Computed values

Cu3 Ni2 Sn1 Zn4 (R3m) by DFT-HSE06 -> formation energy -0.14 eV/atom
As1 Hf4 Te7 (P3m1) by DFT-r2SCAN -> density 7.52 g/cm³, energy above competing phases 59 meV/atom, cohesive energy 4.60 eV/atom, states at Fermi level 0.23 per eV per atom
Al2 Ca3 Ge3 O12 (Ia-3d), interstitial Mg atom by the study of a defect (r2SCAN, against HSE06's band edges) -> defect's formation energy in mid-gap, under the growth that favours it 3.05 eV, interstitial's formation energy in mid-gap, from its element 0.22 eV
Al4 Cu3 Pt1 Te8 (P-4) by r2SCAN+rVV10 -> formation energy -0.33 eV/atom
Be4 Cu2 Ir1 Pt1 (I4/mmm) by DFT-r2SCAN -> volume 10.4 Å³/atom
Fe3O3(AsO4) (R3m) by DFT-HSE06 -> computed least direct gap 3.91 eV
Li2Mg3SnP4 (P-42m) by DFT-r2SCAN -> density 2.60 g/cm³, energy above competing phases 30 meV/atom, cohesive energy 3.19 eV/atom
Ge11Si6 (Imm2) by DFT-HSE06 -> volume 25.1 Å³/atom
Ba2 Bi1 (I4/mmm) by r2SCAN+rVV10 -> formation energy -1.01 eV/atom
N16 W1 Zr15 (100) surface (Im-3m) by the study of adsorption in HSE06 (starting from r2SCAN's structures) -> adsorption energy of H by HSE06 -0.95 eV
Gd1 Hg7 Li1 S8 Se8 Zn7 (010) surface (Cm) by r2SCAN+rVV10 -> surface energy 0.57 J/m2
Mg7GeV15O31(OH) (P1) by r2SCAN+U -> volume 10.7 Å³/atom